Computed values

| formula | space group | method | remark | volume [Å³/atom] |
|---|---|---|---|---|
| Fe₃Mn₂Pt₄Ni₃ | P2/m, no. 10 | PBEsol | not the ground state | 12.7 |